DFT results

At the r2SCAN+rVV10 level, SrLaAuTeSe<sub>2</sub> (space group Cmcm, No. 63) shows an absolute value of eQV_zz/h at the lanthanum nucleus of 18.8 MHz, a max. NQR freq. (La) of 4.00 MHz, a V<sub>zz</sub>(Te) of -23.8 ×10²¹ V/m², a tellurium electric field gradient (EFG) asymmetry parameter of 0.17, a V<sub>zz</sub>(Se) of 20.5 ×10²¹ V/m² and a selenium electric field gradient (EFG) asymmetry parameter of 0.07.
At the HSE06 level, CsRbTeF6 (space group P3) shows a theoretical VBM–CBM gap of 6.22 eV.